Simulation summary

With G0W0@ωB97X-D3(BJ)//ωB97X-D3(BJ), we obtain for gaseous Rh(Me-amd)(C2H4)2 (name: (N,N'-dimethylacetamidinato)bis(ethylene)rhodium) (remark: not checked against measurements) a binding energy of occupied level 7 counted down from the HOMO, degenerate levels counted once of 11.1 eV, a binding energy of occupied level 8 counted down from the HOMO, degenerate levels counted once of 11.6 eV, a binding energy of occupied level 9 counted down from the HOMO, degenerate levels counted once of 11.8 eV, a binding energy of occupied level 10 counted down from the HOMO, degenerate levels counted once of 12.1 eV, a binding energy of occupied level 11 counted down from the HOMO, degenerate levels counted once of 12.9 eV and a binding energy of occupied level 12 counted down from the HOMO, degenerate levels counted once of 13.4 eV.
Calculations on gaseous B2(OH)4 (name: tetrahydroxydiboron) with G0W0@ωB97X-D3(BJ)//ωB97X-D3(BJ) yield a binding energy of occupied level 7 counted down from the HOMO, degenerate levels counted once of 15.4 eV, a binding energy of occupied level 8 counted down from the HOMO, degenerate levels counted once of 18.6 eV, a binding energy of occupied level 9 counted down from the HOMO, degenerate levels counted once of 19.2 eV and a binding energy of occupied level 10 counted down from the HOMO, degenerate levels counted once of 19.7 eV.
With G0W0@ωB97X-D3(BJ)//ωB97X-D3(BJ), we obtain for gaseous Co(CO)(NO)(N2) (name: carbonyl(dinitrogen)(nitrosyl)cobalt) (remark: not checked against measurements; spin-contaminated) a binding energy of occupied level 7 counted down from the HOMO, degenerate levels counted once of 9.5 eV, a binding energy of occupied level 8 counted down from the HOMO, degenerate levels counted once of 10.1 eV, a binding energy of occupied level 9 counted down from the HOMO, degenerate levels counted once of 14.3 eV, a binding energy of occupied level 10 counted down from the HOMO, degenerate levels counted once of 14.4 eV, a binding energy of occupied level 11 counted down from the HOMO, degenerate levels counted once of 15.4 eV and a binding energy of occupied level 12 counted down from the HOMO, degenerate levels counted once of 15.5 eV.
With G0W0@ωB97X-D3(BJ)//ωB97X-D3(BJ), we obtain for gaseous ZrCl3(OEt) (name: trichloro(ethoxo)zirconium) (remark: not checked against measurements) a binding energy of occupied level 7 counted down from the HOMO, degenerate levels counted once of 14.1 eV, a binding energy of occupied level 8 counted down from the HOMO, degenerate levels counted once of 14.3 eV, a binding energy of occupied level 9 counted down from the HOMO, degenerate levels counted once of 15.3 eV, a binding energy of occupied level 10 counted down from the HOMO, degenerate levels counted once of 16.8 eV, a binding energy of occupied level 11 counted down from the HOMO, degenerate levels counted once of 17.0 eV and a binding energy of occupied level 12 counted down from the HOMO, degenerate levels counted once of 21.1 eV.
Calculations on gaseous NbF4(NEtMe) (name: (ethylmethylamido)tetrafluoroniobium) with G0W0@ωB97X-D3(BJ)//ωB97X-D3(BJ) (remark: not checked against measurements) yield a binding energy of occupied level 7 counted down from the HOMO, degenerate levels counted once of 14.6 eV, a binding energy of occupied level 8 counted down from the HOMO, degenerate levels counted once of 14.9 eV, a binding energy of occupied level 9 counted down from the HOMO, degenerate levels counted once of 15.1 eV, a binding energy of occupied level 10 counted down from the HOMO, degenerate levels counted once of 15.2 eV, a binding energy of occupied level 11 counted down from the HOMO, degenerate levels counted once of 15.4 eV and a binding energy of occupied level 12 counted down from the HOMO, degenerate levels counted once of 15.6 eV.
With G0W0@ωB97X-D3(BJ)//ωB97X-D3(BJ), we obtain for gaseous Ta(O)Me3 (name: trimethyloxotantalum) (remark: not checked against measurements) a binding energy of occupied level 7 counted down from the HOMO, degenerate levels counted once of 22.0 eV and a binding energy of occupied level 8 counted down from the HOMO, degenerate levels counted once of 26.8 eV.
With G0W0@ωB97X-D3(BJ)//ωB97X-D3(BJ), we obtain for gaseous GaMe(OiPr) (name: isopropoxo(methyl)gallium) (remark: not checked against measurements) a binding energy of occupied level 7 counted down from the HOMO, degenerate levels counted once of 12.7 eV, a binding energy of occupied level 8 counted down from the HOMO, degenerate levels counted once of 13.9 eV, a binding energy of occupied level 9 counted down from the HOMO, degenerate levels counted once of 14.0 eV, a binding energy of occupied level 10 counted down from the HOMO, degenerate levels counted once of 14.1 eV, a binding energy of occupied level 11 counted down from the HOMO, degenerate levels counted once of 14.1 eV and a binding energy of occupied level 12 counted down from the HOMO, degenerate levels counted once of 14.7 eV.
Calculations on gaseous Ge(CH2SiMe3)Cl3 (name: trichloro(trimethylsilylmethyl)germane) with G0W0@ωB97X-D3(BJ)//ωB97X-D3(BJ) yield a binding energy of occupied level 7 counted down from the HOMO, degenerate levels counted once of 13.8 eV, a binding energy of occupied level 8 counted down from the HOMO, degenerate levels counted once of 14.0 eV, a binding energy of occupied level 9 counted down from the HOMO, degenerate levels counted once of 14.3 eV, a binding energy of occupied level 10 counted down from the HOMO, degenerate levels counted once of 14.6 eV, a binding energy of occupied level 11 counted down from the HOMO, degenerate levels counted once of 14.9 eV and a binding energy of occupied level 12 counted down from the HOMO, degenerate levels counted once of 15.4 eV.